{"compound": "Ba₂YAg₅S₆ (barium yttrium silver sulfide)", "space_group": "C2/m", "system": "at a temperature of 300 K", "method": "r2SCAN meta-GGA", "phonon frequency below which 50% of the heat is carried [cm-1]": 35, "phonon frequency below which 90% of the heat is carried [cm-1]": 137}
{"compound": "alpha-Mg₄B₂S₆O₂₅", "system": "at a temperature of 600 K", "method": "r2SCAN meta-GGA", "phonon frequency below which 50% of the heat is carried [cm-1]": 57, "phonon frequency below which 90% of the heat is carried [cm-1]": 190}
{"compound": "CaGeO3", "space_group": "I41/a", "system": "at 600 K", "method": "r2SCAN meta-GGA", "phonon frequency below which 50% of the heat is carried [cm-1]": 62, "phonon frequency below which 90% of the heat is carried [cm-1]": 151}
{"compound": "PtTe₂F", "space_group": "C2/m", "system": "at a temperature of 600 K", "method": "r²SCAN+rVV10", "phonon frequency below which 50% of the heat is carried [cm-1]": 48, "phonon frequency below which 90% of the heat is carried [cm-1]": 84}